An O atom (neighbours Ga at 1.84 Å (which has 4 O), Ga at 1.91 Å (5 O), Zn at 2.09 Å (4 O), In at 2.65 Å (6 O); 2.54 Å from the defect) at interstitial H (charge -1; as H on metal; nearest metals Zn at 1.8 Å, Zn at 2.0 Å, Ga at 2.0 Å, Ga at 2.8 Å and Zn at 3.1 Å) in InGaZnO4 (amorphous, quench rate = 3 K/ps) was studied in HSE06 on r2SCAN geometries (remark: such values missed their lab check; a learned potential made the glass; usually not the lowest form at this charge), where its oxygen-17 quadrupolar coupling C_Q equals -3.53 MHz and its electric field gradient asymmetry parameter equals 0.76. An O atom (bonded to 2 In and 2 Zn; 3.78 Å from the defect) at an O vacancy (charge +2; the missing O was bonded to 3 In; nearest metals In at 2.5 Å, In at 2.5 Å, In at 2.5 Å, In at 3.3 Å and Zn at 3.4 Å) in amorphous In-Ga-Zn oxide (In:Ga:Zn = 2:1:2) was studied in HSE06 on r2SCAN geometries (remark: such values missed their lab check; a learned potential made the glass; includes a lasting rearrangement of the glass), where its oxygen-17 quadrupolar coupling C_Q equals 4.31 MHz. Within HSE06 on r2SCAN geometries, an O atom (bonded to 3 In and 1 Zn at 1.97 to 2.48 Å) in amorphous indium gallium zinc oxide with an atomic ratio of In:Ga:Zn = 2:1:1 (quenched sample no. 4, free of defects) (remark: such values missed their lab check; a learned potential made the glass) is found to have an oxygen-17 quadrupolar coupling C_Q of -2.80 MHz. Within r2SCAN with semicore states, an O atom (bonded to 3 Ga at 1.82 to 2.00 Å) in amorphous Ga2O3 (defect-free, quenched sample 2) (remark: such values missed their lab check; a learned potential made the glass) is found to have an oxygen-17 quadrupolar coupling C_Q of 5.94 MHz. An O atom (neighbours Ga at 1.81 Å (which has 4 O), In at 2.13 Å (5 O), In at 2.19 Å (5 O); 2.43 Å from the defect) at interstitial H (charge -1; as H on metal; nearest metals In at 1.8 Å, In at 2.0 Å, In at 2.9 Å, Zn at 3.0 Å and Zn at 3.0 Å) in amorphous indium gallium zinc oxide with an atomic ratio of In:Ga:Zn = 1:1:2 was studied in LAK on r2SCAN geometries (remark: such values missed their lab check; a learned potential made the glass; usually not the lowest form at this charge; includes a lasting rearrangement of the glass), where its oxygen-17 quadrupolar coupling C_Q equals 3.57 MHz and its electric field gradient asymmetry parameter equals 0.47. Within r²SCAN, an O atom (bonded to 2 In and 1 Zn; to 3 In and 1 Zn without the defect; 2.63 Å from the defect) at an O vacancy holding one H (charge -1; as H on metal; the missing O was bonded to 2 In and 2 Zn; nearest metals In at 1.3 Å, In at 1.7 Å, In at 2.8 Å, Zn at 3.8 Å and Ga at 3.8 Å) in amorphous indium gallium zinc oxide with an atomic ratio of In:Ga:Zn = 3:1:2 (remark: such values missed their lab check; a learned potential made the glass; metals trap two of the electrons, and in HSE06 such forms are almost never as stable as charge +1) is found to have an oxygen-17 quadrupolar coupling C_Q of 5.29 MHz and an electric field gradient asymmetry parameter of 0.42. Within LAK on r2SCAN geometries, an O atom (bonded to 2 In, 1 Ga and 1 Zn; 2.83 Å from the defect) at interstitial H (charge -1; as H on metal; nearest metals Zn at 1.6 Å, In at 2.0 Å, Zn at 3.0 Å, Ga at 3.1 Å and Zn at 3.2 Å) in amorphous indium gallium zinc oxide with an atomic ratio of In:Ga:Zn = 5:1:6 (remark: such values missed their lab check; a learned potential made the glass; usually not the lowest form at this charge) is found to have an oxygen-17 quadrupolar coupling C_Q of -2.78 MHz. Within r²SCAN, an O atom (bonded to 1 Ga and 2 Zn; 3.14 Å from the defect) at an O vacancy (charge +2; the missing O was bonded to 2 Ga and 2 Zn; nearest metals Ga at 2.5 Å, Zn at 2.6 Å, Zn at 3.0 Å, Ga at 3.1 Å and Zn at 3.1 Å) in amorphous Ga-Zn oxide (Ga:Zn = 1:1) (remark: such values missed their lab check; a learned potential made the glass) is found to have an oxygen-17 quadrupolar coupling C_Q of 3.96 MHz and an electric field gradient asymmetry parameter of 0.40. Within HSE06 on r2SCAN geometries, an O atom (bonded to 3 Ga; 3.77 Å from the defect) at interstitial H (charge -1; as H on metal; nearest metals Zn at 1.6 Å, In at 1.9 Å, In at 3.0 Å, Zn at 3.3 Å and Zn at 3.3 Å) in amorphous indium gallium zinc oxide with an atomic ratio of In:Ga:Zn = 2:2:1 (remark: such values missed their lab check; a learned potential made the glass; usually not the lowest form at this charge; includes a lasting rearrangement of the glass) is found to have an oxygen-17 quadrupolar coupling C_Q of 5.06 MHz. Within LAK on r2SCAN geometries, an O atom (bonded to 2 Ga and 2 Zn; to 2 Ga and 1 Zn without the defect; 2.99 Å from the defect) at an O vacancy (charge 0; the missing O was bonded to 3 Ga; nearest metals Ga at 1.6 Å, Ga at 1.8 Å, Ga at 2.4 Å, Zn at 2.7 Å and Ga at 3.5 Å) in amorphous In-Ga-Zn oxide (In:Ga:Zn = 1:2:1) (remark: such values missed their lab check; a learned potential made the glass) is found to have an oxygen-17 quadrupolar coupling C_Q of -3.86 MHz. An O atom (bonded to 2 In and 2 Zn at 1.94 to 2.17 Å) in amorphous indium gallium zinc oxide with an atomic ratio of In:Ga:Zn = 4:2:3 (quenched sample no. 2, free of defects) was studied in r2SCAN with semicore states (remark: such values missed their lab check; a learned potential made the glass), where its oxygen-17 quadrupolar coupling C_Q equals 3.65 MHz. An O atom (bonded to 3 Ga and 1 Zn at 1.88 to 2.22 Å) in amorphous indium gallium zinc oxide with an atomic ratio of In:Ga:Zn = 1:3:2 (quenched sample no. 2, free of defects) was studied in r²SCAN (remark: such values missed their lab check; a learned potential made the glass), where its oxygen-17 quadrupolar coupling C_Q equals -2.97 MHz and its electric field gradient asymmetry parameter equals 0.46. Within r²SCAN, an O atom (of a hydroxyl; neighbours Ga at 1.95 Å (which has 5 O), In at 2.37 Å (4 O), In at 2.39 Å (6 O); H at 0.983 Å; 0.98 Å from the defect) at interstitial H (charge -1; as a hydroxyl; nearest metals Ga at 2.5 Å, In at 2.7 Å, Ga at 2.8 Å, In at 3.1 Å and Ga at 3.3 Å) in amorphous In-Ga oxide (In:Ga = 1:1) (remark: such values missed their lab check; a learned potential made the glass; it may ionize in a larger cell; metals trap two of the electrons, and in HSE06 such forms are almost never as stable as charge +1; includes a lasting rearrangement of the glass) is found to have an oxygen-17 quadrupolar coupling C_Q of -4.95 MHz and an electric field gradient asymmetry parameter of 0.54. An O atom (bonded to 1 In and 3 Zn; 4.00 Å from the defect) at an O vacancy (charge 0; the missing O was bonded to 1 In and 3 Zn; nearest metals Zn at 1.7 Å, Zn at 1.9 Å, In at 2.2 Å, Zn at 2.4 Å and Zn at 3.1 Å) in amorphous ternary oxide containing indium and zinc in a mole ratio of 1 to 3 was studied in HSE06 on r2SCAN geometries (remark: such values missed their lab check; a learned potential made the glass; it may ionize in a larger cell), where its oxygen-17 quadrupolar coupling C_Q equals 3.71 MHz. An O atom (bonded to 3 Ga; to 2 In and 1 Ga without the defect; 2.61 Å from the defect) at interstitial H (charge -1; as a hydroxyl; nearest metals Ga at 2.4 Å, Ga at 2.5 Å, In at 2.6 Å, Ga at 2.7 Å and In at 2.9 Å) in amorphous indium gallium zinc oxide with an atomic ratio of In:Ga:Zn = 1:4:1 was studied in HSE06 on r2SCAN geometries (remark: such values missed their lab check; a learned potential made the glass; metals trap two of the electrons, and in HSE06 such forms are almost never as stable as charge +1; includes a lasting rearrangement of the glass), where its oxygen-17 quadrupolar coupling C_Q equals 5.51 MHz.